Within DFT-HSE06, orthorhombic Y4Co2NiGa [No. 25] is found to have a calculated VBM–CBM gap of 0.00 eV.
The (10-10) surface plane of hexagonal MgFe2 [No. 194] (4.1-Å-thick slab) was studied in HSE12, where its calculated VBM–CBM gap equals 0.00 eV.
Within DFT-HSE06, TiMn2O6 [P-31m] (remark: not the ground state) is found to have a calculated VBM–CBM gap of 2.56 eV.
Within HSE12s, monoclinic GaSnBi [No. 8] is found to have a calculated VBM–CBM gap of 0.00 eV.
The (010) surface of Au2Sn2Sb [Cmc21] (12.6 Å film) was studied in DFT-r2SCAN, where its calculated VBM–CBM gap equals 0.00 eV.
Within HSE12s, the (001) surface plane of cubic ReAl12 [No. 204] (3.7-Å-thick slab) is found to have a calculated VBM–CBM gap of 0.00 eV.
Within DFT-HSE06, Nb4WMo5 [P4/mmm] is found to have a calculated VBM–CBM gap of 0.00 eV.
Within DFT-HSE06, tetragonal CaMg2CdTe2Se2 [No. 139] is found to have a calculated VBM–CBM gap of 1.21 eV.